{"formula": "monoclinic Ag2CO3", "case": "-2.4% uniaxial strain along [010], other dimensions held", "experiment": "unstrained Ag2CO3 (monoclinic, P21/m): band gap = 2.5 eV", "xc": "WC", "computed band gap [eV]": 0.54}